formula  case  functional  remark  result
CHNC* on Ru(0001)  -  r²SCAN+rVV10//rev-vdW-DF2  the same calculation in rev-vdW-DF2 missed its lab check  formation energy w.r.t. CH$_{4}$(g) + NH$_{3}$(g) + H$_{2}$(g) 3.30 eV
Ta((CH3)3CN)(N(CH3)2)2(NH3) adsorbed on N-terminated ε-TaN(10-11)  -  RPBE//rev-vdW-DF2  the same calculation in rev-vdW-DF2 missed its lab check  formation energy relative to Ta(s), CH$_{4}$(g), NH$_{3}$(g) and H$_{2}$(g) 5.96 eV
atomic Al adsorbed on Al/Rh-terminated RhAl(110)  -  rev-vdW-DF2  this method missed its lab check  ΔE$_{f}$ (reference: Al(s)) -0.60 eV
fluorine substituting for oxygen in amorphous InGaZnO$_{4}$ generated with a cooling rate of 3 K/ps  at an O site originally bonded to Ga at 1.85 Å, Zn at 2.03 Å, Zn at 2.07 Å, Zn at 2.09 Å, Fermi level at the conduction band minimum, against ½F2 and ½O2  HSE06  a learned potential made the glass; not checked against measurements; one site in one model  formation energy at charge +1 -0.76 eV; formation energy at charge -1 0.88 eV
ring-C6 adsorbed on Al/Ni-terminated NiAl(110)  ring-C6: a ring of bare carbon atoms  optB88-vdW//rev-vdW-DF2  the same calculation in rev-vdW-DF2 missed its lab check  ΔE$_{f}$ [CH$_{4}$(g)/H$_{2}$(g) reference] 12.79 eV
Ru(CH3NC(CH3)NCH2)(Me-amd) adsorbed on Al-terminated RuAl(100)  Me-amd: N,N'-dimethylacetamidinate  rev-vdW-DF2  this method missed its lab check  formation energy relative to Ru(s), CH$_{4}$(g), NH$_{3}$(g) and H$_{2}$(g) 6.68 eV
SiH2N(C(CH3)(NCH3))(CH3) adsorbed on Si-terminated MnP-type RhSi(011) (axes b < a < c)  -  RPBE//rev-vdW-DF2  the same calculation in rev-vdW-DF2 missed its lab check  ΔE$_{form}$ (ref. CH$_{4}$(g), NH$_{3}$(g), SiH$_{4}$(g), H$_{2}$(g)) 3.85 eV
CCHC adsorbed on Rh(111) with a precoverage of 4.0 CH$_{3}$C nm⁻²  1.01 nm² cell  optB88-vdW//rev-vdW-DF2  the same calculation in rev-vdW-DF2 missed its lab check on clean surfaces  ΔE$_{f}$ [CH$_{4}$(g)/H$_{2}$(g) reference] 4.06 eV; adsorption energy relative to that on the clean surface (positive = destabilized) 0.06 eV
CCN on Si-terminated NbSi$_{2}$(10$\bar{1}$2)  -  RPBE//rev-vdW-DF2  the same calculation in rev-vdW-DF2 missed its lab check; the surface itself rearranges  formation energy w.r.t. CH$_{4}$(g) + NH$_{3}$(g) + H$_{2}$(g) 4.04 eV
Ta(CH3)2 adsorbed on Al-terminated Al3Ta(110)  -  optB88-vdW//rev-vdW-DF2  the same calculation in rev-vdW-DF2 missed its lab check  reaction energy of formation from solid tantalum, gaseous CH$_{4}$ and gaseous H$_{2}$ 1.76 eV
H_i defect in amorphous In-Ga-Zn oxide, cation ratio In:Ga:Zn = 2:1:1  mean over 5 sites with 1 In + 1 Ga around the site, Fermi level at the conduction band minimum, against ½H2  HSE06  a learned potential made the glass; not checked against measurements  E$_{f}$ (q = -1, hydride only at q = -1) 1.20 eV
SiC adsorption on Ni-terminated δ-Ni$_{2}$Si(100), axes ordered b < a < c  -  rev-vdW-DF2  this method missed its lab check; the surface itself rearranges  formation energy w.r.t. CH$_{4}$(g) + SiH$_{4}$(g) + H$_{2}$(g) 1.84 eV
interstitial O in amorphous In-Ga-O with an In/Ga atomic ratio of 1/1  at a site where it rests at charge 0 as a peroxide ion, with O bonded to Ga at 1.89 Å, In at 2.21 Å, and O bonded to In at 2.15 Å, Ga at 2.27 Å, In at 2.37 Å, Fermi level at the conduction band minimum, against ½O2  HISS  a learned potential made the glass; not checked against measurements, and a related check on crystals missed; a single hole may be bound too weakly; one site in one model  formation energy at charge -1 0.01 eV
Ir(CH$_{2}$CHCHCH$_{2}$)* on Ir(211)  -  rev-vdW-DF2  this method missed its lab check  reaction energy of formation from solid iridium, gaseous CH$_{4}$ and gaseous H$_{2}$ 1.96 eV
CHC/NiSi(010) (Ni/Si-terminated, axis convention b < a < c)  -  rev-vdW-DF2  this method missed its lab check  ΔE$_{f}$ [CH$_{4}$(g)/H$_{2}$(g) reference] 2.82 eV
CHCCHCCH* on Mo(321)  -  optB88-vdW//rev-vdW-DF2  the same calculation in rev-vdW-DF2 missed its lab check  ΔE$_{f}$ [CH$_{4}$(g)/H$_{2}$(g) reference] 3.90 eV
Co/Si-terminated CoSi(100) with adsorbed HCO  -  RPBE//rev-vdW-DF2  the same calculation in rev-vdW-DF2 missed its lab check; some starts fell apart, so it may be short-lived  formation energy w.r.t. CH$_{4}$(g) + H$_{2}$O(g) + H$_{2}$(g) 1.78 eV
Pt(cod) adsorbed on Si-terminated PtSi(011) (axes b < a < c)  cod: 1,5-cyclooctadiene  optB88-vdW//rev-vdW-DF2  the same calculation in rev-vdW-DF2 missed its lab check  reaction energy of formation from solid platinum, gaseous CH$_{4}$ and gaseous H$_{2}$ 6.21 eV
Cl on O's site in amorphous In-Ga-Zn oxide (In:Ga:Zn = 1:4:1)  at an O site originally bonded to Ga at 1.82 Å, Zn at 1.96 Å, In at 2.08 Å, Fermi level at the conduction band minimum, against ½Cl2 and ½O2  HSE06  a learned potential made the glass; not checked against measurements; one site in one model; includes a lasting rearrangement of the glass  formation energy at charge -1 3.08 eV
chlorine incorporated in place of oxygen in an amorphous In-Ga-O network (In-to-Ga ratio of 1 to 5)  at an O site originally bonded to Ga at 1.89 Å, Ga at 1.93 Å, Ga at 2.06 Å, Ga at 2.28 Å, Fermi level at the conduction band minimum, against ½Cl2 and ½O2  HISS  a learned potential made the glass; not checked against measurements; one site in one model; includes a lasting rearrangement of the glass  formation energy at charge -1 3.18 eV
nitrogen incorporated in place of oxygen in an amorphous In-Zn-O network (In-to-Zn ratio of 1 to 1)  at an O site originally bonded to Zn at 1.96 Å, In at 2.09 Å, In at 2.14 Å, Zn at 2.22 Å, Fermi level at the conduction band minimum, against ½N2 and ½O2  HSE06 (relaxed in HSE06)  a learned potential made the glass; not checked against measurements, and a related check on crystals missed; one site in one model  formation energy at charge 0 4.58 eV; formation energy at charge -1 4.34 eV
Mo(CO)2/Mo3Si(110) (Si-terminated)  -  optB88-vdW//rev-vdW-DF2  the same calculation in rev-vdW-DF2 missed its lab check  formation energy relative to Mo(s), CH$_{4}$(g), H$_{2}$O(g) and H$_{2}$(g) 2.90 eV
Al/Co-terminated CoAl(110) with adsorbed AlF$_{2}$  -  optB88-vdW//rev-vdW-DF2  the same calculation in rev-vdW-DF2 missed its lab check  reaction energy of formation from solid aluminum, gaseous HF and gaseous H$_{2}$ -4.44 eV
N on O's site in amorphous In-Ga-Zn oxide (In:Ga:Zn = 4:1:1)  at an O site originally bonded to Ga at 1.82 Å, In at 2.11 Å, In at 2.17 Å, Fermi level at the conduction band minimum, against ½N2 and ½O2  HSE06  a learned potential made the glass; not checked against measurements, and a related check on crystals missed; a single hole may be bound too weakly; one site in one model  formation energy at charge 0 4.79 eV
fluorine incorporated in place of oxygen in an amorphous In-Zn-O network (In-to-Zn ratio of 5 to 1)  at an O site originally bonded to In at 2.09 Å, In at 2.10 Å, In at 2.16 Å, Fermi level at the conduction band minimum, against ½F2 and ½O2  HISS  a learned potential made the glass; not checked against measurements; one site in one model; may include the glass's own relaxation  formation energy at charge +1 -1.01 eV
Mo$_{2}$N(001) slab (β phase, Mo/N termination) with CH$_{3}$C(CH)CH$_{3}$ adsorbed  -  r²SCAN+rVV10//rev-vdW-DF2  the same calculation in rev-vdW-DF2 missed its lab check; some starts fell apart, so it may be short-lived  ΔE$_{f}$ [CH$_{4}$(g)/H$_{2}$(g) reference] 2.55 eV
near-interface hydrogen interstitial in SiO$_{2}$/Si(001) model 2  0.1 Å into the Si from interface 2, bonded to 2 Si at charge +1, bonded to 1 Si at charge -1, Fermi level at the VBM of Si, against H2 molecules  HISS  one site in one model; its depth differs with its charge; not checked against measurements  formation energy of the defect with charge q = -1 2.31 eV
one added water molecule (whole or as two hydroxyls) in amorphous In-Zn oxide (In:Zn = 2:1)  at a site beside a void where it rests at charge 0 as two hydroxyls, with O bonded to Zn at 2.05 Å, In at 2.16 Å, In at 2.22 Å, and O bonded to Zn at 1.93 Å, In at 2.12 Å, Fermi level at the conduction band minimum, against water vapour  HISS  a learned potential made the glass; not checked against measurements, and a related check on crystals missed; without dispersion; one site in one model  formation energy at charge 0 -1.25 eV
Al(C2H5)2Cp adsorbed on Al/Ir-terminated IrAl(110)  -  optB88-vdW//rev-vdW-DF2  the same calculation in rev-vdW-DF2 missed its lab check  formation energy (against Al(C2H5)2Cp(g)) -3.00 eV; reaction energy of formation from solid aluminum, gaseous CH$_{4}$ and gaseous H$_{2}$ 5.42 eV
SiHOCH(CH2N(CH3)2)(CH3) adsorbed on Si-terminated NiSi2(111)  -  RPBE//rev-vdW-DF2  the same calculation in rev-vdW-DF2 missed its lab check  formation energy, gas references CH$_{4}$, NH$_{3}$, H$_{2}$O, SiH$_{4}$ and H$_{2}$ 5.64 eV
an N vacancy near the interface of SiO2 on GaN(1-100)  0.6 Å into the GaN from interface 2, at a site bonded to 3 Ga + 1 Si, Fermi level at the VBM of GaN, against N2 molecules  HSE06  one site in one model; the defect moves or rebonds away from this site; includes a wider rearrangement of the stack; not converged with the cell's size; not checked against measurements  formation energy of the defect with charge q = +3 -1.88 eV; formation energy of the defect with charge q = +2 -0.27 eV
CH$_{2}$C/t-WSi$_{2}$(112) (Si-terminated)  -  r²SCAN+rVV10//rev-vdW-DF2  the same calculation in rev-vdW-DF2 missed its lab check; the surface itself rearranges  ΔE$_{f}$ [CH$_{4}$(g)/H$_{2}$(g) reference] 2.27 eV